Q: What does PBE0-D3(BJ) on r2SCAN+rVV10 geometries give for the reaction Zn-O + H2O → Zn-OH + H-O of one molecule with one Zn-O bond in amorphous phase of ZnSnO3 (one typical site: 1.99 Å bond, attacked Zn with 4 O neighbors, leaving O with 4 Zn neighbors, angles to the bond 90°, 109° and 113°) (remark: a learned potential made the glass; the search may have missed a lower form)?
A: The computed gap of the cell at Γ (in the product) is 2.84 eV.

Q: What does PBE0-D3(BJ) on r2SCAN+rVV10 geometries give for the reaction B-O + H2S → B-SH + H-O of one molecule with one B-O bond in borophosphosilicate glass with three B and two P to 14 Si (modelled as Si28B6P4O75) (at one 1.37 Å bond picked for a low transition state, with the attacked B bonded to 3 O, and the leaving O to 1 B and 1 Si at an angle of 118° to the bond) (remark: the glass is a bond-switching model)?
A: The computed gap of the cell at Γ (before the molecule comes) is 7.73 eV and the computed gap of the cell at Γ (with the molecule beside it, before it reacts) is 6.47 eV.

Q: What does PBE0-D3(BJ) on r2SCAN+rVV10 geometries give for the reaction Ca-O + HF → Ca-F + H-O of one molecule with one Ca-O bond in amorphous CaMgSi2O6 (at one 2.26 Å bond picked as typical, with the attacked Ca bonded to 6 O, and the leaving O to 1 Si and 3 Ca at angles of 90°, 117° and 127° to the bond) (remark: a learned potential made the glass; the molecule falls apart with no barrier; the attacked bond doesn't fully break)?
A: The computed gap of the cell at Γ (in the product) is 6.52 eV.

Q: What does PBE0-D3(BJ) on r2SCAN+rVV10 geometries give for the reaction W-O + HBr → W-Br + H-O of one molecule with one W-O bond in amorphous phase of WO3 (W–O bond length 1.69 Å (typical site), attacked W coordination 5 O, leaving O coordination 1 W) (remark: a learned potential made the glass; its cells are open ones, with large voids)?
A: The computed gap of the cell at Γ (before the molecule comes) is 4.51 eV and the computed gap of the cell at Γ (with the molecule beside it, before it reacts) is 3.34 eV.

Q: What does r2SCAN+rVV10 give for the reaction Al-O + HCl → Al-Cl + H-O of one molecule with one Al-O bond in amorphous phase of HfAl2O5 (scission of one typical 1.8 Å bond, first shell of attacked Al: 5 O, of departing O: 2 Al + 1 Hf, O-centered angles involving this bond 101° and 103°) (remark: a learned potential made the glass; the molecule falls apart with no barrier; the attacked bond doesn't fully break)?
A: The computed gap of the cell at Γ (in the product) is 4.42 eV.